DFT results

LAK on r²SCAN geometries gives an In atom (neighbours O at 2.03, 2.08, 2.11, 2.12 and 2.31 Å; nearest metal In at 3.19 Å; 2.42 Å from the defect) at an O vacancy (charge +2; the missing O was bonded to 4 In; nearest metals In at 2.4 Å, In at 2.5 Å, In at 2.6 Å, In at 3.1 Å and In at 3.2 Å) in indium gallium oxide (amorphous, 3 In per 1 Ga) (remark: such values missed their lab check, which had only other elements; a learned potential made the glass; includes a lasting rearrangement of the glass) a ¹¹⁵In C_Q of 226 MHz and an electric-field-gradient (EFG) asymmetry η of 0.10. LAK on r²SCAN geometries gives an In atom (bonded to 6 O; 3.55 Å from the defect) at an O vacancy holding one H (charge +1; as H on metal; the missing O was bonded to 1 In and 3 Zn; nearest metals Zn at 1.9 Å, Zn at 1.9 Å, Zn at 2.5 Å, In at 2.7 Å and In at 3.3 Å) in indium zinc oxide (amorphous, 1 In per 3 Zn) (remark: such values missed their lab check, which had only other elements; a learned potential made the glass; the structure isn't a minimum in HSE06) a ¹¹⁵In C_Q of 91 MHz. HSE06 on r²SCAN geometries gives an In atom (bonded to 6 O at 2.09 to 2.42 Å) in amorphous indium gallium zinc oxide with an atomic ratio of In:Ga:Zn = 10:1:1 (non-defective cell, melt-quench realization 1) (remark: such values missed their lab check, which had only other elements; a learned potential made the glass) a ¹¹⁵In C_Q of 121 MHz. r²SCAN gives an In atom (bonded to 6 O; to 5 O without the defect; 2.59 Å from the defect) at an O vacancy (charge +2; the missing O was bonded to 2 In and 2 Zn; nearest metals Zn at 2.3 Å, In at 2.4 Å, Zn at 2.5 Å, In at 2.6 Å and Zn at 3.0 Å) in amorphous indium gallium zinc oxide with an atomic ratio of In:Ga:Zn = 5:1:6 (remark: such values missed their lab check, which had only other elements; a learned potential made the glass; the sign means little, as η is near 1) a ¹¹⁵In C_Q of 250 MHz and an electric-field-gradient (EFG) asymmetry η of 0.94.